DFT results

formula; symmetry; system; functional; remark; result; measured
TiWO3; C2/m; -; PBEsol; -; lowest optical phonon at the zone centre (negative if imaginary) 132.1 cm⁻¹; -
Cs2KMoBr4Cl2; I4/mmm; -; HSE06; -; computed band gap 3.39 eV; -
Ca2Pd6Ge3; P-62m; (10-10) surface, 12.6 Å film; WC; -; computed band gap 0.00 eV; -
N6 Ti1 Zr5; P3̄m1; neutral N interstitial, 36-atom cell, from the pure elements; mBEEF; doubtful: it includes the strain energy of another functional's geometry; formation energy 2.82 eV; -
Ge1 Si9 Sn2; P3m1; -; LDA; -; density of states within about 0.4 eV of the Fermi level 0.116 states/eV per atom; -
Hf2 S4 Se2 Zr1; Cm; atomically thin sheet, 1 layer; r2SCAN+rVV10; doubtful; mean electron effective mass 0.43 m_e; -
Ag1 Co14 Rh1; Cm; -; PBEsol; -; "density 9.742 g/cm³; mean distance to the nearest neighbour 2.431 Å; lattice constant a 5.016 Å; lattice constant b 16.16 Å; lattice constant c 5.011 Å; β of the conventional cell 119.6 °"; -
Co3 Ir3 Mo1 W1; P6̄m2; neutral vacant Ir site, 24-atom cell; r2SCAN; doubtful; net spin moment of the cell 10.17 μB; -
As1 Rh1 Sc1; P6̄2m; (101̄0) slab, 22.7 Å film; HSE03; -; density of states within about 0.2 eV of the Fermi level 0.549 states/eV per atom; -
Rh₂O₃(II); -; (100) slab, 3.6 Å film; HSE06; -; "mean distance to the nearest neighbour 1.952 Å; distance between the film's outermost nuclei 2.094 Å; shortest distance between two atoms 1.938 Å"; -
Ca1 Cu4 In1; F4̄3m; neutral vacant Cu site, 24-atom cell, from the pure elements; HSE06; doubtful: it includes the strain energy of another functional's geometry; formation energy 0.96 eV; -
Mg3 Pt4 Zn1; C2/m; In at the Mg position (next to 8 Pt and 4 Zn), 1 in 12; PBEsol; -; substitution energy 0.79 eV; -
Mg2Rh5CoB2; P4/mbm; -; r2SCAN; -; "lattice constant a 9.312 Å; lattice constant c 2.901 Å"; -
Cu1 Rh5 Y6; Cmmm; (010) slab, 7.2 Å film; N12; doubtful; density of states within about 0.2 eV of the Fermi level 0.689 states/eV per atom; -
Fe4Pd4Ni; I4/mmm; (001) surface, 3.6 Å film; r2SCAN+rVV10; doubtful: it includes the strain energy of another functional's geometry; surface energy 2.21 J/m2; -
Co1 Ge1 Ni3 Si3 Y2; P4̄m2; -; PBEsol+DMFT; -; "largest lasting moment of a d shell in the paramagnet 0.390 μB; largest instantaneous moment of a d shell 1.427 μB; mass enhancement of the quasiparticles 1.320"; -
Ni1 Zn3 Zr2; -; (101̄0) surface slab, about 9 Å thick (on the ordered crystal's own axes); HSE06; doubtful; work function 3.58 eV; -
Au2 Cu1 Ni3 Sn6; P3̄1m; neutral Au interstitial, 36-atom cell, from the pure elements; r2SCAN; -; formation energy 0.09 eV; -
Al1 C2 Nb4; Cmcm; Sn at the Al position, 1 in 4; HSE06; -; substitution energy 1.02 eV; -
Ag12 Au3 Cu1; P4/mmm; Pd at the Ag position (site 1 of 5), 1 in 24; r2SCAN+SOC; -; density of states within about 0.4 eV of the Fermi level 0.298 states/eV per atom; -
H5 K3 Pd1; P4/mbm; neutral vacant Pd site, 36-atom cell, from the pure elements; LAK; doubtful: it includes the strain energy of another functional's geometry; formation energy 3.74 eV; -
Ca1 O4 Se1; Cmce; N at the O position (site 1 of 3), 1 in 16; r2SCAN+rVV10; -; substitution energy 4.75 eV; -
La4Ti3O12; R-3; Y substituting for La (6-fold site), 1 in 12; r2SCAN; -; substitution energy 0.19 eV; -
Ba1 Ir1 S6 Sr3; R3̄c; -; r2SCAN; -; "density 4.773 g/cm³; mean distance to the nearest neighbour 2.654 Å; lattice constant a 11.35 Å; lattice constant c 14.68 Å; mean distance from Ba to its 6 nearest neighbours 3.050 Å; mean distance from Sr to its 6 nearest neighbours 3.050 Å"; -
Mn5 Ni1 S8; I4̄m2; Fe at the Mn position (4-fold site), 1 in 10; MACE-MPA-0 (machine-learned potential); -; substitution energy 0.55 eV; -
Na2 O13 Ti6; C2/m; neutral vacant O site (site 2 of 7), 42-atom cell, from the pure elements; HSE06; doubtful: it includes the strain energy of another functional's geometry; formation energy 5.95 eV; -
Y3AlN; Pm-3m; Si substituting for Al, 1 in 8; r2SCAN; -; "lattice constant a 4.758 Å; mean distance from the doped site to its 12 nearest neighbours 3.348 Å; change in volume per atom -0.676 %"; -
Al2 Se3 Te1 Zn1; P1; Cu at the Zn position, 1 in 5; HSE06; -; "computed widest gap near the Fermi level 2.041 eV; computed gap between filled and empty levels 0.653 eV; net spin moment of the cell 1 μB; largest spin moment on one atom 0.276 μB"; -
Al1 Mo1 Ni2; P4/mmm; (110) slab, 5.7 Å film; PBEsol; -; work function 4.61 eV; -
Bi1 Br3; R3̄; -; LDA; -; formation energy -1.11 eV/atom; Bi1 Br3 (P21/c): formation enthalpy = -276.1 kJ/mol (298 K)
ramsdellite TiO2; Pnma; -; OFR2; -; computed band gap 2.61 eV; TiO2 (phase not stated): band gap = 3.1 eV (298 K)
Ag3 La1 Pt2; P6/mmm; Y at the La position, 1 in 6; rev-vdW-DF2; -; density of states within about 0.4 eV of the Fermi level 0.353 states/eV per atom; -